{"formula": "Cu2InGaO4", "sg": "P-3m1", "xc": "perturbation theory (r2SCAN)", "clamped-ion permittivity ε∞ used for AMSET transport calculations": 5.2}
{"formula": "Al4GeSb2Te", "sg": "I-42m", "xc": "Boltzmann equation in r2SCAN+rVV10", "relative coherence contribution to the lattice thermal conductivity at room temperature (BTE, r2SCAN) [%]": 0.33, "max/min LTC anisotropy at room temperature (DFT-r2SCAN + BTE)": 1.06, "r2SCAN BTE phonon thermal conductivity κph in the direction of poorest heat conduction at room temperature [W m⁻¹ K⁻¹]": 27.08, "mean fractional phonon linewidth at room temperature from r²SCAN Boltzmann transport calculations [%]": 0.49, "average κ_lat (r2SCAN+vdW, 300 K) [W m⁻¹ K⁻¹]": 28.24}
{"formula": "alpha-lanthanum sesquisulfide(100)", "xc": "r2SCAN meta-GGA", "valence band maximum below the vacuum level [eV]": 6.1}
{"formula": "La2Si3O9", "sg": "P63/m", "xc": "r2SCAN meta-GGA", "calculated smallest direct gap [eV]": 5.01}
{"formula": "ScNiCu", "sg": "Cmcm", "xc": "r2SCAN meta-GGA", "net magnetization [Bohr magnetons per atom]": 0.0}
{"formula": "TbFe4B", "sg": "P6/mmm", "xc": "r2SCAN meta-GGA", "volume [A^3/atom]": 13}
{"formula": "Cu2CdSiTe2Se2", "sg": "Fmm2", "xc": "r2SCAN+rVV10", "volume [A^3/atom]": 25}
{"formula": "cadmium cobaltite (CdCo2O4)", "sg": "Fd-3m", "xc": "r2SCAN meta-GGA", "net magnetization [Bohr magnetons per atom]": 0.0}
{"formula": "sodium tetrafluorobromate (NaBrF4)", "sg": "I4/mcm", "case": "(100) surface plane", "xc": "r2SCAN+rVV10", "valence band maximum below the vacuum level [eV]": 7.9}
{"formula": "Mg3CdO4(110)", "sg": "Pm-3m", "xc": "r2SCAN meta-GGA", "E_surf [J/m^2]": 1.1}
{"formula": "rubidium perrhenate (RbReO4)", "sg": "I4_1/a", "case": "(001) surface plane", "xc": "r2SCAN+rVV10", "valence band maximum below the vacuum level [eV]": 7.8}
{"formula": "Sc2S3", "sg": "Fddd", "case": "temperature: 300", "xc": "r2SCAN meta-GGA", "c-axis κ_lat at room temperature from first-principles Boltzmann transport (r²SCAN) [W m⁻¹ K⁻¹]": 5.14}
{"formula": "Cs2CuO2", "sg": "I4/mmm", "xc": "rev-vdW-DF2", "remark": "the magnetic order is undecided", "net magnetization [Bohr magnetons per atom]": 0.2}
{"formula": "Mg14CdZnO16", "sg": "P4/mmm", "xc": "r2SCAN meta-GGA", "enthalpy of formation [eV per atom]": -2.7}
{"formula": "NiSeO4", "sg": "Cmcm", "case": "(111) surface", "xc": "r2SCAN+U", "E_surf [J/m^2]": 0.7}
{"formula": "Ba3Ag3In", "sg": "Cmcm", "case": "(011) surface", "xc": "r2SCAN meta-GGA", "work function φ [eV]": 2.4}
{"formula": "SrRh4Si3", "sg": "P2_1/m", "xc": "r2SCAN meta-GGA", "electrical resistivity of a square nanowire 8 nm wide at room temperature (r2SCAN) [μΩ cm]": 37.9}
{"formula": "H3O2(44-1)", "sg": "C2/c", "xc": "r2SCAN+rVV10", "E_surf [J/m^2]": 0.2}
{"formula": "AgMgGaSe3", "sg": "Cm", "xc": "HSE06 hybrid DFT", "calculated smallest direct gap [eV]": 1.31, "calculated SOC-corrected band gap [eV]": 1.24, "ρ [g/cm3]": 4.74, "decomposition energy (negative if stable) [meV/atom]": 26}
{"formula": "CdAlSbSe", "sg": "R3m", "xc": "HSE06+D3", "calculated Eg [eV]": 1.4}
{"formula": "Fe5Al4(210)", "sg": "I4/mmm", "xc": "r2SCAN meta-GGA", "E_surf [J/m^2]": 2.0}
{"formula": "Na3BaGe3", "sg": "P6_3/m", "xc": "PBEsol with the coupling to phonons", "electronic specific heat coefficient γ [mJ/(mol K²)]": 7.24}
{"formula": "ZnMoN2", "sg": "P63mc", "xc": "r2SCAN meta-GGA", "enthalpy of formation [eV per atom]": -0.4}
{"formula": "Hg5Pb", "sg": "Pmmn", "case": "wavelength: 532, thickness: 10", "xc": "DFT (PBEsol)", "b* value": 0.0, "C*ab": 1, "solar absorptance of a flat surface [%]": 23, "visible light transmittance of a film 10 nm thick [%]": 18, "energy width of the hyperbolic regime [eV]": 0.00, "difference in %R between polarizations (λ = 532 nm) [points]": 2}